Computed values

Compound, Space group, System, Method, Remark, Result
Ga8 P7 Sb1, I-42m, -, HSE06, -, theoretical band-gap energy 1.89 eV
H2 Mn1, I4/mmm, at 10 GPa, rVV10, not the ground state, cell volume per atom 5.3 Å3/atom
Co1 Ir3, Pm-3m, +1.2% (001) biaxial strain, r²SCAN, -, "D(E) averaged from about 0.2 eV below to about 0.2 eV above EF 1.411 states/eV per atom; avg. Fermi velocity vF 4.021 10⁵ m/s; elastic strain energy 6.907 meV/atom; average in-plane normal stress (+ tensile, − compressive) 6.753 GPa"
Al1 Co1 Mn1 Rh1, F-43m, -, PBEsol, -, D(E) averaged from about 0.2 eV below to about 0.2 eV above EF 0.477 states/eV per atom; avg. Fermi velocity vF 1.736 10⁵ m/s; spin polarisation of the electronic states near the Fermi level 85.15 %; arithmetic mean of the Voigt and Reuss shear moduli 105.2 GPa; Young's modulus (Voigt–Reuss–Hill average) 270.6 GPa; elastic stiffness coefficient c11 302.1 GPa
Ge1 Si1 Ti2, Pmmm, -, r²SCAN, -, D(E) averaged from about 0.2 eV below to about 0.2 eV above EF 0.522 states/eV per atom; avg. Fermi velocity vF 3.919 10⁵ m/s
Ni2AuCuIn8, P422, -, HSE06, -, cell volume per atom 19.7 Å3/atom
PdPt4, C2/m, -0.5% uniaxial strain along [010], EAM (force field), -, cell volume per atom 14.9 Å3/atom
MgYAu2, P63/mmc, -, MACE-MPA-0 (machine-learned potential), -, heat of formation -0.77 eV per atom